* Gd3AlS6 in Cmc21: r²SCAN electron effective mass 2.10 m₀
* Cs2HgGeCl6 in Fm-3m: r2SCAN+rVV10 electron effective mass 0.24 m₀
* Ag6Br5F in P3m1: r2SCAN+rVV10 electron effective mass 0.33 m₀
* Na2EuMgSb2 in Pmc21: r2SCAN+rVV10 electron effective mass 0.47 m₀
* C12H10AgN5O3 in P-1: r2SCAN+rVV10 electron effective mass 18.00 m₀
* SrCa5Br12 in C2/m: r2SCAN+rVV10 electron effective mass 0.97 m₀
* KAgGaF6 in C2: r²SCAN electron effective mass 18.00 m₀
* La4O4Se3 in Amm2: r²SCAN electron effective mass 0.30 m₀
* Ga2TeSe2 in Cc: r2SCAN+rVV10 electron effective mass 0.20 m₀
* KGeBr3 in P21/m: r2SCAN+rVV10 electron effective mass 0.52 m₀
* Ba2As in Cmc21: r2SCAN+rVV10 electron effective mass 0.68 m₀
* KLiThTe3 in Cmcm: r2SCAN+rVV10 electron effective mass 0.71 m₀